Calculated properties

AuAlTe2 (space group I-42d, no. 122) by WC -> calculated band gap 0.21 eV
MgSnO3 (space group R32) by DFT (r2SCAN) -> calculated band gap 2.99 eV [observed: MgSnO3 (phase not stated): optical gap = 3.38 eV (film, direct allowed, spray-deposited from 1:1 Mg:Sn solution, annealed at 500 C, Tauc plot)]
KLiZnO2 (space group C2/m, no. 12) by PBEsol+D3(BJ) -> calculated band gap 2.35 eV
WS3 (space group Pbcn), at 0.5 GPa by DD-r2SCANH (remark: doubtful: the step to a band edge, which was taken from another method's bands, may not hold here) -> calculated band gap 1.27 eV
Ti8NiHg3 (space group P4/mmm) by hybrid DFT (HSE06) -> calculated band gap 0.00 eV
Magnéli phase Ti9O17, (010) plane strained biaxially by +2% by hybrid DFT (HSE06) -> calculated band gap 0.00 eV
PbGe2Si5 (space group Pmm2, no. 25), uniaxially strained by +1.2% along [001] by DFT (r2SCAN) -> calculated band gap 0.00 eV
InGaSeTe (space group P-6m2) by HSE06+D3(BJ) -> calculated band gap 0.62 eV
Ag2ZrSe3 (space group Cmc21) by hybrid DFT (HSE06) -> calculated band gap 1.32 eV
Mg2GaAl3O8 (space group R3m), -2.4% biaxial strain in the (10-10) plane by DFT (r2SCAN) -> calculated band gap 4.59 eV
Mg2PbZn2Te5 (space group R3m, no. 160) by hybrid DFT (HSE06) -> calculated band gap 1.57 eV
Ta4VTi5 (space group P4/mmm, no. 123) by DFT (r2SCAN) -> calculated band gap 0.00 eV
Ca2IrGaO6 (space group C2/m), +0.75% biaxial strain in the (010) plane by DFT (r2SCAN) -> calculated band gap 0.00 eV
Pb4SSe2Te (space group C2/m, no. 12), (001) plane strained biaxially by -0.75% by DFT (PBEsol) -> calculated band gap 0.19 eV
Cd2Be4Se3Te3 (space group P3m1), +1.6% biaxial strain in the (0001) plane by hybrid DFT (HSE06) -> calculated band gap 1.41 eV
C14H10Br2 (space group P2_1/c, no. 14), 1 GPa by GW (G0W0@PBE) -> calculated band gap 5.60 eV